{"formula": "single N-for-O substitution in an amorphous InGaZnO4 model obtained by cooling at 270 K ps⁻¹", "case": "O site, first shell in the undefected cell: 2 Ga at 1.90, 2.04 Å + 2 In at 2.12, 2.30 Å", "xc": "HISS", "remark": "a learned potential made the glass; not checked against measurements, and a related check on crystals missed; a single hole may be bound too weakly; one site in one model", "transition level below conduction band (+1/0) [eV]": 0.63, "transition level below conduction band (0/-1) [eV]": 1.15, "transition level above valence band (+1/0) [eV]": 2.87, "transition level above valence band (0/-1) [eV]": 2.36}